With DFT (PBE), we obtain for monoclinic YSc$_{2}$In$_{3}$N$_{6}$ in Cm a shortest In–neighbor distance in the first coordination shell of 2.309 angstrom and a longest In bond length in the first coordination shell of 2.407 angstrom. With DFT (r2SCAN), we obtain for monoclinic AlInN$_{2}$ in Cm a shortest In–neighbor distance in the first coordination shell of 2.101 angstrom and a longest In bond length in the first coordination shell of 2.186 angstrom. Calculations on monoclinic In$_{6}$Te$_{3}$Se$_{2}$S in Cm with PBE+D3(BJ) yield a shortest In–neighbor distance in the first coordination shell of 2.587 angstrom and a longest In bond length in the first coordination shell of 2.821 angstrom. Calculations on InAlGa2N3P in Pm with DFT (r2SCAN) yield a shortest In–neighbor distance in the first coordination shell of 2.121 angstrom and a longest In bond length in the first coordination shell of 2.397 angstrom. Calculations on monoclinic In$_{8}$P$_{6}$AsSb in Cm with DFT (PBE) yield a shortest In–neighbor distance in the first coordination shell of 2.551 angstrom and a longest In bond length in the first coordination shell of 2.814 angstrom. With DFT (PBEsol), we obtain for monoclinic Sc$_{2}$InGaS$_{6}$ in Cm a shortest In–neighbor distance in the first coordination shell of 2.429 angstrom and a longest In bond length in the first coordination shell of 2.798 angstrom. Calculations on In5Al3P7As in Cm with DFT (PBEsol) yield a shortest In–neighbor distance in the first coordination shell of 2.527 angstrom and a longest In bond length in the first coordination shell of 2.599 angstrom. Calculations on monoclinic Y$_{2}$ScInN$_{4}$ in Cm with DFT (PBEsol) yield a shortest In–neighbor distance in the first coordination shell of 2.320 angstrom and a longest In bond length in the first coordination shell of 2.551 angstrom. Calculations on Ag2In in Cm with DFT (r2SCAN) yield a shortest In–neighbor distance in the first coordination shell of 2.921 angstrom and a longest In bond length in the first coordination shell of 3.152 angstrom. With DFT (PBE), we obtain for monoclinic In$_{2}$Ga$_{3}$AlSb$_{6}$ in Cm a shortest In–neighbor distance in the first coordination shell of 2.816 angstrom and a longest In bond length in the first coordination shell of 2.845 angstrom. Calculations on monoclinic InGa$_{2}$Al$_{2}$N$_{5}$ in Cm with DFT (PBEsol) yield a shortest In–neighbor distance in the first coordination shell of 2.120 angstrom and a longest In bond length in the first coordination shell of 2.141 angstrom. Calculations on Y3Sc2InN6 in Cm with DFT (PBEsol) yield a shortest In–neighbor distance in the first coordination shell of 2.283 angstrom and a longest In bond length in the first coordination shell of 2.470 angstrom. Calculations on monoclinic In$_{2}$GaSb$_{3}$ in Pm with DFT (PBE) yield a shortest In–neighbor distance in the first coordination shell of 2.824 angstrom and a longest In bond length in the first coordination shell of 2.876 angstrom. Calculations on monoclinic In$_{2}$GaAlAs$_{4}$ in Cm with DFT (PBE) yield a shortest In–neighbor distance in the first coordination shell of 2.649 angstrom and a longest In bond length in the first coordination shell of 2.680 angstrom. With DFT (PBE), we obtain for monoclinic InGa$_{3}$Al$_{2}$N$_{6}$ in Cm a shortest In–neighbor distance in the first coordination shell of 2.103 angstrom and a longest In bond length in the first coordination shell of 2.155 angstrom. Calculations on monoclinic In$_{6}$Te$_{7}$ in P2$_{1}$/m with DFT (PBEsol) yield a shortest In–neighbor distance in the first coordination shell of 2.833 angstrom and a longest In bond length in the first coordination shell of 3.658 angstrom. With DFT (r2SCAN), we obtain for monoclinic In$_{2}$Al$_{4}$NP$_{5}$ in Cm a shortest In–neighbor distance in the first coordination shell of 2.233 angstrom and a longest In bond length in the first coordination shell of 2.535 angstrom. Calculations on monoclinic indium monoselenide with PBE+D3(BJ) yield a shortest In–neighbor distance in the first coordination shell of 2.689 angstrom and a longest In bond length in the first coordination shell of 2.805 angstrom. Calculations on monoclinic In$_{7}$GaAs$_{8}$ in Pm with DFT (LDA) yield a shortest In–neighbor distance in the first coordination shell of 2.593 angstrom and a longest In bond length in the first coordination shell of 2.650 angstrom. With DFT (r2SCAN), we obtain for monoclinic YScIn$_{2}$N$_{4}$ in Cm a shortest In–neighbor distance in the first coordination shell of 2.310 angstrom and a longest In bond length in the first coordination shell of 2.396 angstrom. Calculations on monoclinic In$_{3}$GaP$_{2}$As$_{2}$ in Cm with DFT (r2SCAN) yield a shortest In–neighbor distance in the first coordination shell of 2.549 angstrom and a longest In bond length in the first coordination shell of 2.644 angstrom. With DFT (PBE), we obtain for InCu7O4 in C2/m a shortest In–neighbor distance in the first coordination shell of 2.541 angstrom and a longest In bond length in the first coordination shell of 2.541 angstrom. Calculations on In5GaAs6 in Cm with DFT (r2SCAN) yield a shortest In–neighbor distance in the first coordination shell of 2.616 angstrom and a longest In bond length in the first coordination shell of 2.682 angstrom. Calculations on In4P3As in Cm with DFT (PBEsol) yield a shortest In–neighbor distance in the first coordination shell of 2.538 angstrom and a longest In bond length in the first coordination shell of 2.626 angstrom.